DFT results

[PET-OMat-S (machine-learned potential)] Ga2AsP (Cm), +2% uniaxial strain along [001], other dimensions held: energy relative to the unstrained cell = 4.228 meV/atom, uniaxial stress, positive in tension = 2.944 GPa
[WC] GeHf3O8 (C2), +2.25% shear strain between [001] and [010] (remark: doubtful: it includes the strain energy of another functional's geometry): energy relative to the unstrained cell = 0.811 meV/atom
[PET-OMAD-S+D3(BJ) (machine-learned potential)] tetragonal Hg₂STe (P-4m2, No. 115), uniaxial strain ∥ [001]: +1.5%, transverse dimensions constant: energy relative to the unstrained cell = 1.322 meV/atom, uniaxial stress, positive in tension = 0.959 GPa
[PET-OMat-S (machine-learned potential)] NiCu2Al (P2/m), -1% biaxial strain in the (001) plane: energy relative to the unstrained cell = 2.340 meV/atom, mean in-plane stress, positive in tension = -3.197 GPa
[MACE-MPA-0 (machine-learned potential)] monoclinic Cu₂CdSnO₄ (C2/m, No. 12), +1.5% biaxial (001) strain at constant perpendicular cell length: energy relative to the unstrained cell = 5.354 meV/atom, mean in-plane stress, positive in tension = 3.765 GPa
[PET-MAD-S 1.6 (machine-learned potential)] rhombohedral Li₅NCl₂ (R-3m, No. 166), +1.5% [1-100] uniaxial strain: energy relative to the unstrained cell = 0.744 meV/atom, uniaxial stress, positive in tension = 1.141 GPa
[WC] rhombohedral Al₂PAs (R3m, No. 160), under biaxial strain of -1.2% in the (0001) plane: energy relative to the unstrained cell = 3.485 meV/atom, mean in-plane stress, positive in tension = -2.145 GPa
[PET-OMat-S (machine-learned potential)] orthorhombic HfZr₂TiN₄ (Pmm2, No. 25), -1% [100] uniaxial strain: energy relative to the unstrained cell = 1.375 meV/atom, uniaxial stress, positive in tension = -3.974 GPa